With PBE0-D3(BJ), we obtain for the gas-phase reaction GeMe3(NEt2) → GeHMe3 + EtN=CHMe (remark: not checked against measurements) a one-step enthalpy of the transition state relative to the reactants at 298 K of 302.7 kJ/mol and an entropy change from reactants to transition state at 298 K and 1 bar, one step of -3 J/(mol K).